HfO2 in the polar orthorhombic Pca2_1 phase (biaxial strain -1% in the (101) film plane, domain-wall-free switching through Pbcm with oxygen anions penetrating the cation planes) was studied in r²SCAN+rVV10 (remark: this method missed its lab check; real films switch at far lower fields), where its E_c,int from the path's maximum slope, forward direction equals 16.9 MV/cm and its intrinsic coercive field from the maximum slope of the switching path, backward equals 16.8 MV/cm.

polar orthorhombic (Pca21) HfO2 with Sr on 3.12% of the cation sites and compensating vacancies on 1.56% of the O sites (film orientation (001), biaxial strain -1%, one Hf31SrO63 SQS, switching path: uniform, via tetragonal) was studied in DFT (LDA) (remark: the same calculation in r2SCAN+rVV10 missed its lab check; the tetragonal structure is distorted; real films switch at far lower fields), where its E_c,int from the path's maximum slope, forward direction equals 17.0 MV/cm and its intrinsic coercive field from the maximum slope of the switching path, backward equals 11.4 MV/cm.

Hf0.5Zr0.5O2 in the polar orthorhombic Pca2_1 structure doped with Ge at 3.12% of cation sites and containing uncompensated O vacancies at 3.12% of O sites (zero external stress, single Zr16Hf15GeO62 SQS cell, concerted ferroelectric switching via tetragonal geometry) was studied in DFT (LDA) (remark: the same calculation in r2SCAN+rVV10 missed its lab check; real films switch at far lower fields), where its E_c,int from the path's maximum slope, forward direction equals 12.9 MV/cm and its intrinsic coercive field from the maximum slope of the switching path, backward equals 7.1 MV/cm.

Within DFT-r2SCAN, polar orthorhombic (Pca21) HfO2 with Si on 6.25% of the cation sites and uncompensated vacancies on 1.56% of the O sites (stress-free, one quasi-random Hf30Si2O63 cell, uniform polarization reversal with oxygen crossing the cation planes, through Pbcm) (remark: the same calculation in r2SCAN+rVV10 missed its lab check; real films switch at far lower fields) is found to have an E_c,int from the path's maximum slope, forward direction of 21.9 MV/cm and an intrinsic coercive field from the maximum slope of the switching path, backward of 20.1 MV/cm.